Compound & Case & Theory & Remark & Solute segregation energy to the lowest-energy site from a substitutional site in bulk Mo (negative if bound) [eV] \\
\hline
Hf at the Σ7 (321)[-111] symmetric tilt grain boundary in bcc Mo & one solute atom per 0.93 nm² & DFT (PBEsol) & the same calculation in r2SCAN missed its lab check & -0.71 \\